DFT results

compound & symmetry & case & functional & result \\
\hline
Ni$_9$Fe$_2$Co & P4/mmm & - & PBEsol+DMFT & largest persistent d-electron local moment in the paramagnet 2.501 μ_B; largest instantaneous d-shell moment m$_{inst}$ 2.730 μ_B \\
Pt$_9$CrTi$_2$ & P4/mmm & (110) in-plane biaxial strain of -3% & PBEsol+DMFT & largest persistent d-electron local moment in the paramagnet 3.769 μ_B; largest instantaneous d-shell moment m$_{inst}$ 3.951 μ_B \\
B2 CoGa & Pm-3m & at 20 GPa & PBEsol+DMFT & largest persistent d-electron local moment in the paramagnet 0.165 μ_B; largest instantaneous d-shell moment m$_{inst}$ 1.332 μ_B; QP mass enhancement 1.398 \\
B19 VPt & Pmma & +1.2% uniaxial strain along [100] & PBEsol+DMFT & largest persistent d-electron local moment in the paramagnet 0.536 μ_B; largest instantaneous d-shell moment m$_{inst}$ 1.983 μ_B; QP mass enhancement 1.528 \\